Relaxed structures from a DFT study of the Al vacancy at the As core of the 90° Shockley partial in AlAs (F-43m)

They can include metastable forms and reference structures, such as a clean host or a free molecule. Learned potentials proposed many of the starting structures, and made any amorphous part.

The defect in the dipole's cell (Al287As288, charge -3), relaxed in r2SCAN:
575
Lattice="19.6482 -19.728 0.0167 22.0094 19.728 -0.0284 0 0 16.0645" pbc="T T T"
As 10.986 -10.269 0.017
Al 20.294 -9.456 0.005
As 20.345 -6.991 0.007
As 27.248 -6.986 0.006
Al 22.668 -6.157 0.004
Al 29.561 -6.17 0.023
Al 8.611 -6.121 0.014
As 8.518 -3.662 0.015
As 22.807 -3.696 0.004
As 29.658 -3.715 0.018
Al 3.807 -2.859 0.006
Al 18.22 -2.873 0.003
As 18.589 -0.43 -0.003
Al 1.084 0.414 0.006
Al 7.927 0.407 0.036
As 21.2 2.871 -0.001
Al 30.666 3.626 -0.012
Al 23.536 3.707 -0.004
Al 16.689 3.753 0.002
As 30.635 6.132 0.042
As 16.755 6.193 0.009
As 23.641 6.17 0.001
Al 19.054 6.997 0.003
Al 25.977 6.985 0.003
Al 32.975 6.955 -0.015
As 12.153 9.422 -0.008
As 19.069 9.446 0.007
As 26.002 9.455 0
Al 14.458 10.22 0.03
Al 21.368 10.281 -0.004
Al 28.329 10.287 0.01
As 21.323 12.739 -0.01
As 28.298 12.755 -0.008
Al 16.715 13.486 -0.003
Al 23.627 13.569 -0.014
As 3.429 -0.412 0.068
As 14.43 12.653 0.072
Al 31.981 -2.889 0.229
Al 13.978 0.613 0.253
As 32.571 -0.496 0.657
Al 11.651 0.606 1.361
As 34.784 -0.641 1.786
As 12.262 -3.574 1.857
As 28.869 -0.457 1.946
Al 24.387 0.425 1.942
Al 39.271 0.414 1.933
As 10.966 2.933 1.92
As 16.947 -16.854 1.992
Al 19.257 -16.026 2.006
As 19.16 -13.564 2.009
As 26.061 -13.521 1.99
Al 14.455 -12.782 2.008
Al 21.471 -12.74 2.011
As 14.47 -10.289 2.009
As 21.449 -10.279 2.01
As 28.337 -10.272 1.999
Al 16.804 -9.457 2.014
Al 30.653 -9.51 2.011
Al 9.829 -9.402 2.028
Al 23.757 -9.444 2.011
As 30.648 -7.083 2.017
As 16.858 -6.984 2.02
As 23.798 -6.988 2.011
As 9.843 -6.903 2.02
Al 19.197 -6.164 2.015
Al 26.111 -6.171 2.007
Al 12.194 -6.061 1.95
As 5.029 -3.663 2.022
As 19.34 -3.7 2.022
As 26.217 -3.714 2.003
Al 35.153 -3.052 2.02
Al 21.685 -2.861 2.008
Al 28.533 -2.907 2.003
Al 14.707 -2.818 1.987
As 22.028 -0.412 1.997
Al 4.636 0.427 2.049
Al 17.553 0.404 2.036
As 4.22 2.874 1.995
As 17.77 2.865 2.01
As 24.697 2.878 1.999
Al 34.153 3.537 1.985
Al 20.076 3.698 2.012
Al 27.076 3.673 1.994
Al 6.482 3.76 1.961
Al 13.233 3.795 1.972
As 34.135 6.061 1.989
As 13.294 6.23 2.007
As 20.182 6.157 2.011
As 27.142 6.152 2.011
Al 8.71 7.018 1.958
Al 15.604 6.985 2.017
Al 22.494 6.995 2.009
Al 29.49 6.969 2.044
As 15.612 9.424 2.034
As 22.524 9.459 2.007
As 29.511 9.462 2.022
Al 17.908 10.249 2.016
Al 24.842 10.29 2.006
As 17.867 12.696 2.015
As 24.81 12.756 1.997
Al 20.15 13.551 1.998
Al 27.13 13.6 2.002
As 20.032 16.006 1.977
Al 22.312 16.852 1.976
As 21.963 19.305 1.971
Al 32.943 -6.294 2.12
Al 7.355 -2.787 2.057
As 15.275 -0.423 2.066
As 31.733 2.771 2.115
As 7.019 -0.338 2.176
As 32.895 -3.876 2.251
Al 31.169 0.332 2.43
As 11.796 -0.386 3.678
Al 11.203 -2.759 3.927
As 38.124 -0.429 3.922
Al 27.735 0.413 3.904
Al 35.734 0.39 3.862
Al 9.861 3.788 3.949
As 20.427 -16.851 4.013
Al 22.727 -16.024 4.021
As 15.665 -13.576 4.014
As 22.622 -13.566 4.019
Al 17.988 -12.75 4.017
Al 24.921 -12.738 4.014
As 10.989 -10.281 4.03
As 17.976 -10.283 4.018
As 24.885 -10.287 4.017
Al 20.298 -9.458 4.018
Al 27.191 -9.484 4.01
Al 13.312 -9.41 4.009
As 20.349 -6.996 4.019
As 27.194 -7.047 4.019
As 13.339 -6.914 3.991
Al 29.512 -6.318 4.024
Al 22.668 -6.159 4.017
Al 15.699 -6.127 4.026
Al 8.685 -6.005 4.031
As 29.5 -3.903 4.011
As 36.29 -3.791 4.05
As 15.808 -3.659 4.037
As 22.802 -3.701 4.015
As 8.715 -3.486 4.036
Al 3.786 -2.866 4.018
Al 18.195 -2.857 4.027
Al 25.128 -2.872 4.008
As 3.432 -0.414 4.009
As 25.419 -0.418 3.987
Al 1.103 0.421 3.983
Al 14.094 0.39 4.04
Al 20.931 0.416 4.035
As 28.216 2.845 4.036
As 35.433 2.842 3.989
As 14.323 2.863 3.967
As 21.213 2.871 4.017
As 7.559 3.018 3.995
Al 16.623 3.683 4.009
Al 23.548 3.705 4.009
Al 37.766 3.681 3.973
As 16.722 6.14 4.023
As 9.854 6.233 3.96
As 23.652 6.173 4.014
Al 32.988 6.944 4.004
Al 12.153 7.021 4.01
Al 19.028 6.966 4.017
Al 25.986 6.997 4.014
As 19.056 9.421 4.018
As 12.148 9.454 4.02
As 26.024 9.475 4.011
Al 21.356 10.268 4.013
Al 28.355 10.327 4.02
As 21.315 12.727 4.004
As 28.359 12.817 4.005
Al 16.724 13.491 4.034
Al 23.618 13.561 4.001
As 23.495 16.02 3.985
Al 18.876 16.848 3.982
As 18.585 -0.414 4.086
Al 30.639 3.608 4.122
As 30.644 6.106 4.075
Al 14.466 10.209 4.05
As 14.449 12.637 4.092
Al 31.722 -3.028 4.249
Al 8.042 0.619 4.268
As 31.19 -0.619 4.803
Al 10.364 0.607 5.379
As 28.886 -0.607 5.81
As 34.818 -0.486 5.923
Al 39.298 0.415 5.928
As 10.976 2.94 5.936
As 16.944 -16.856 6.017
Al 19.26 -16.031 6.024
As 19.157 -13.567 6.029
As 26.058 -13.52 6.037
Al 14.501 -12.737 6.026
Al 21.469 -12.746 6.029
As 14.488 -10.258 6.016
As 21.443 -10.284 6.029
As 28.339 -10.271 6.021
Al 23.751 -9.454 6.024
Al 30.65 -9.491 6.047
Al 9.83 -9.409 6.038
Al 16.821 -9.446 6.025
As 16.872 -6.981 6.021
As 23.782 -7.001 6.029
As 9.842 -6.91 6.035
Al 19.209 -6.163 6.027
Al 26.096 -6.204 6.03
Al 12.19 -6.064 6.02
As 26.173 -3.756 6.031
As 5.006 -3.691 6.018
As 19.351 -3.705 6.024
As 12.252 -3.573 6.022
Al 28.489 -3.026 6.019
Al 21.695 -2.866 6.027
Al 35.126 -2.949 6.033
Al 7.32 -2.802 6.025
As 22.053 -0.42 6.035
Al 24.382 0.435 6.02
As 4.208 2.88 6.02
As 17.745 2.86 6.023
As 24.686 2.887 6.026
Al 13.264 3.728 5.983
Al 20.064 3.687 6.019
Al 27.05 3.696 6.026
Al 34.271 3.673 6.042
Al 6.48 3.759 6.028
As 20.174 6.149 6.023
As 34.188 6.15 6.02
As 13.288 6.179 6.004
As 27.135 6.168 6.03
Al 8.713 7.013 5.981
Al 15.594 6.969 6.033
Al 22.488 6.986 6.019
As 22.519 9.449 6.018
As 29.509 9.465 6.032
Al 17.911 10.23 6.029
Al 24.837 10.279 6.016
As 17.881 12.675 6.028
As 24.8 12.743 6.007
Al 20.158 13.551 6.013
Al 27.117 13.582 6.004
As 20.042 16.011 5.993
Al 22.324 16.857 5.994
As 22.008 19.316 5.97
As 30.644 -7.057 6.058
Al 32.95 -6.288 6.112
Al 14.668 -2.797 6.064
As 6.744 -0.403 6.098
Al 4.468 0.417 6.056
Al 17.384 0.413 6.077
Al 29.484 6.976 6.061
As 15.61 9.412 6.055
As 32.906 -3.856 6.195
As 14.995 -0.35 6.188
As 31.938 2.825 6.169
Al 32.597 0.436 6.499
As 10.219 -0.401 7.679
Al 10.838 -2.782 7.934
Al 35.953 0.385 7.895
As 20.422 -16.852 8.038
Al 22.719 -16.022 8.042
As 15.669 -13.565 8.04
As 22.627 -13.559 8.038
Al 17.992 -12.742 8.041
Al 24.916 -12.695 8.032
As 17.976 -10.273 8.039
As 24.899 -10.246 8.034
Al 20.299 -9.452 8.039
Al 13.321 -9.435 8.031
Al 27.212 -9.444 8.029
As 13.369 -6.956 8.007
As 20.347 -6.988 8.04
As 27.239 -6.993 8.041
Al 15.72 -6.152 8.032
Al 22.67 -6.157 8.04
Al 8.611 -6.12 8.045
As 36.281 -3.806 8.019
As 8.518 -3.662 8.046
As 15.858 -3.693 8.029
As 22.809 -3.695 8.04
Al 3.812 -2.857 8.038
Al 18.222 -2.873 8.037
Al 25.141 -2.858 8.04
As 18.59 -0.43 8.03
As 25.582 -0.414 7.975
As 38.268 -0.438 7.967
Al 1.097 0.418 8.041
Al 20.914 0.418 8.022
Al 27.986 0.412 7.964
As 35.46 2.824 8.046
As 7.623 2.884 8.009
As 21.199 2.871 8.031
As 28.252 2.861 8.016
As 14.401 3.012 8.017
Al 23.533 3.709 8.031
Al 37.778 3.693 8.017
Al 9.879 3.771 7.951
Al 16.688 3.752 8.034
As 9.851 6.214 7.984
As 16.755 6.193 8.042
As 23.637 6.172 8.031
Al 12.159 6.99 8.014
Al 19.054 6.994 8.035
Al 25.97 6.988 8.037
Al 32.988 6.956 8.04
As 12.154 9.427 8.027
As 19.072 9.442 8.038
As 26 9.457 8.029
Al 21.37 10.28 8.028
Al 28.326 10.293 8.033
As 21.327 12.738 8.022
As 28.296 12.76 8.019
Al 16.722 13.48 8.028
Al 23.631 13.569 8.017
As 23.515 16.028 8.003
Al 18.881 16.826 8.005
As 10.988 -10.271 8.052
Al 29.552 -6.195 8.065
As 29.619 -3.735 8.068
As 3.437 -0.411 8.1
Al 7.926 0.408 8.066
As 30.65 6.11 8.067
Al 14.458 10.223 8.063
As 14.431 12.662 8.11
Al 30.661 3.61 8.157
Al 31.947 -3.004 8.278
Al 13.977 0.613 8.285
As 32.485 -0.596 8.793
Al 11.65 0.607 9.392
As 34.792 -0.625 9.79
As 12.262 -3.573 9.889
As 16.958 -16.849 10.049
Al 19.266 -16.022 10.049
As 19.164 -13.56 10.047
As 26.062 -13.52 10.024
Al 21.474 -12.737 10.046
As 14.472 -10.285 10.045
As 21.452 -10.276 10.044
As 28.338 -10.269 10.034
Al 16.807 -9.455 10.049
Al 30.654 -9.506 10.049
Al 23.76 -9.442 10.046
As 23.8 -6.986 10.046
Al 19.199 -6.162 10.05
Al 26.114 -6.168 10.049
Al 12.194 -6.059 9.983
As 26.224 -3.712 10.047
Al 35.147 -3.057 10.047
Al 21.688 -2.86 10.045
Al 14.707 -2.817 10.019
As 28.914 -0.462 10.02
As 22.037 -0.411 10.028
Al 24.399 0.426 9.987
Al 39.31 0.424 10.001
As 4.22 2.875 10.029
As 10.965 2.933 9.952
As 17.769 2.865 10.042
As 24.698 2.881 10.026
Al 20.075 3.699 10.044
Al 6.482 3.76 9.995
Al 13.232 3.796 10.004
As 34.141 6.067 10.04
As 13.293 6.23 10.04
As 20.182 6.158 10.044
As 27.141 6.157 10.036
Al 8.711 7.02 9.992
Al 15.604 6.987 10.049
Al 22.493 6.996 10.043
As 22.524 9.459 10.039
As 29.509 9.474 10.038
Al 17.911 10.244 10.045
Al 24.842 10.291 10.038
As 17.873 12.69 10.042
As 24.811 12.757 10.03
Al 20.155 13.545 10.03
Al 27.13 13.601 10.032
As 20.043 16 10.013
Al 22.321 16.85 10.009
As 21.989 19.304 10.008
Al 14.46 -12.777 10.054
Al 9.829 -9.397 10.063
As 30.648 -7.077 10.059
As 16.86 -6.981 10.053
As 9.843 -6.899 10.051
As 5.03 -3.662 10.055
As 19.342 -3.699 10.055
Al 28.542 -2.906 10.087
Al 7.356 -2.786 10.089
As 15.274 -0.422 10.098
Al 4.638 0.428 10.085
Al 17.552 0.404 10.069
Al 34.163 3.545 10.078
Al 27.076 3.677 10.05
Al 29.484 6.986 10.066
As 15.612 9.426 10.067
Al 32.941 -6.283 10.163
As 7.021 -0.337 10.208
As 31.749 2.767 10.214
As 32.89 -3.865 10.32
Al 31.182 0.332 10.68
As 11.795 -0.385 11.709
As 38.114 -0.437 11.938
Al 24.923 -12.734 12.048
Al 27.196 -9.472 12.046
Al 13.312 -9.404 12.046
As 13.34 -6.909 12.024
As 22.808 -3.699 12.05
Al 11.203 -2.758 11.959
As 3.437 -0.416 12.046
As 25.441 -0.412 12.02
Al 35.695 0.34 12.013
Al 1.109 0.42 12.029
Al 27.774 0.416 11.992
As 14.323 2.863 11.998
As 21.213 2.871 12.048
As 7.56 3.017 12.028
Al 16.623 3.683 12.041
Al 23.548 3.705 12.041
Al 37.734 3.668 12.024
Al 9.862 3.788 11.982
As 9.855 6.233 11.993
As 23.654 6.173 12.044
Al 12.154 7.021 12.043
Al 19.028 6.967 12.05
Al 25.989 6.999 12.047
As 26.025 9.477 12.042
Al 21.356 10.267 12.047
Al 28.356 10.329 12.048
As 21.315 12.726 12.04
As 28.36 12.819 12.035
Al 23.618 13.56 12.035
As 23.496 16.018 12.022
Al 18.872 16.845 12.01
As 20.432 -16.852 12.054
Al 22.73 -16.023 12.057
As 15.659 -13.585 12.055
As 22.625 -13.564 12.053
Al 17.981 -12.754 12.053
As 10.991 -10.269 12.063
As 17.975 -10.286 12.052
As 24.891 -10.281 12.051
Al 20.297 -9.458 12.052
As 20.351 -6.996 12.052
As 27.208 -7.034 12.055
Al 29.524 -6.281 12.069
Al 22.67 -6.157 12.052
Al 15.7 -6.125 12.059
Al 8.685 -6.002 12.063
As 29.557 -3.869 12.068
As 36.295 -3.806 12.065
As 15.808 -3.657 12.069
As 8.715 -3.484 12.068
Al 3.787 -2.868 12.054
Al 18.195 -2.855 12.059
Al 25.136 -2.864 12.053
As 18.585 -0.414 12.116
Al 14.093 0.391 12.072
Al 20.932 0.417 12.066
As 35.414 2.81 12.063
As 28.228 2.86 12.062
As 16.723 6.141 12.054
As 30.628 6.163 12.08
Al 32.98 6.956 12.056
As 19.056 9.421 12.051
As 12.149 9.453 12.053
Al 14.464 10.215 12.082
As 14.446 12.64 12.129
Al 16.723 13.488 12.057
Al 30.66 3.68 12.247
Al 31.752 -2.866 12.329
Al 8.043 0.618 12.302
As 31.496 -0.468 13.059
Al 10.364 0.606 13.413
As 28.99 -0.567 13.847
As 34.586 -0.557 13.915
As 14.483 -10.267 14.048
Al 28.516 -2.956 14.048
Al 35.141 -2.909 14.042
Al 24.381 0.433 14.047
Al 39.266 0.398 13.968
As 10.976 2.939 13.969
Al 13.265 3.727 14.015
As 34.168 6.112 14.049
As 13.289 6.178 14.036
Al 8.712 7.014 14.014
As 24.8 12.741 14.041
Al 20.152 13.553 14.046
Al 27.118 13.578 14.039
As 20.033 16.011 14.028
Al 22.315 16.857 14.028
As 21.99 19.314 14.003
As 16.936 -16.867 14.052
Al 19.247 -16.036 14.058
As 19.154 -13.571 14.062
As 26.059 -13.52 14.07
Al 14.468 -12.753 14.058
Al 21.466 -12.746 14.062
As 21.444 -10.284 14.062
As 28.339 -10.272 14.053
Al 16.814 -9.452 14.058
Al 30.648 -9.488 14.079
Al 9.83 -9.401 14.071
Al 23.752 -9.449 14.056
As 30.647 -7.06 14.091
As 16.87 -6.984 14.053
As 23.79 -6.996 14.061
As 9.842 -6.903 14.068
Al 32.943 -6.264 14.148
Al 19.206 -6.165 14.059
Al 26.104 -6.186 14.063
Al 12.191 -6.06 14.053
As 5.006 -3.694 14.053
As 19.349 -3.706 14.055
As 26.201 -3.74 14.064
As 12.252 -3.57 14.054
Al 21.692 -2.866 14.058
Al 7.319 -2.803 14.059
Al 14.668 -2.795 14.096
As 6.745 -0.404 14.133
As 22.051 -0.42 14.064
Al 4.468 0.416 14.092
Al 17.384 0.414 14.108
As 31.817 2.7 14.145
As 4.21 2.879 14.055
As 17.746 2.861 14.055
As 24.683 2.887 14.055
Al 34.087 3.597 14.069
Al 20.066 3.688 14.052
Al 27.051 3.694 14.051
Al 6.482 3.759 14.061
As 20.176 6.15 14.057
As 27.138 6.17 14.06
Al 15.594 6.969 14.064
Al 22.491 6.985 14.052
Al 29.486 6.994 14.092
As 15.609 9.412 14.085
As 22.52 9.449 14.052
As 29.507 9.481 14.064
Al 17.909 10.234 14.061
Al 24.839 10.277 14.05
As 17.876 12.678 14.06
As 32.923 -3.856 14.23
As 14.995 -0.349 14.22
As 10.22 -0.401 15.713
Al 35.797 0.316 15.827
Al 27.982 0.409 15.915
As 13.368 -6.955 16.039
As 36.271 -3.812 16.049
Al 10.838 -2.782 15.967
As 25.57 -0.41 16.007
As 38.184 -0.437 15.982
As 35.409 2.786 16.031
As 7.624 2.882 16.042
As 28.242 2.863 16.041
As 14.402 3.012 16.05
Al 37.719 3.666 16.031
Al 9.879 3.77 15.984
As 9.851 6.213 16.016
Al 12.158 6.987 16.045
As 23.51 16.028 16.036
Al 18.858 16.839 16.033
As 20.421 -16.854 16.067
Al 22.717 -16.023 16.073
As 15.655 -13.583 16.064
As 22.626 -13.559 16.07
Al 17.977 -12.752 16.069
Al 24.916 -12.693 16.063
As 17.971 -10.281 16.069
As 24.901 -10.244 16.066
Al 13.318 -9.435 16.059
Al 27.214 -9.437 16.06
Al 15.719 -6.152 16.063
As 15.857 -3.693 16.061
Al 25.137 -2.851 16.057
Al 20.913 0.418 16.051
